[PBE] CaF2-type nickel disilicide: K0 = 145 GPa
[PBEsol] ordered In0.5Al1.5O3 in Cm, (001) plane strained biaxially by +1.6%, remaining dimensions unchanged: mean nearest-neighbour (NN) spacing = 1.871 angstrom, minimum first-shell coordination distance d_min of In = 2.037 angstrom, maximum first-shell bond length around indium = 2.077 angstrom
[r2SCAN] fcc tin: electronic density of states near the Fermi level (within about 0.2 eV) = 0.507 states/eV per atom, avg. Fermi velocity vF = 15.73 10⁵ m/s
[PBEsol] palladium oxide in F-43m: electronic density of states near the Fermi level (within about 0.2 eV) = 1.632 states/eV per atom, avg. Fermi velocity vF = 3.003 10⁵ m/s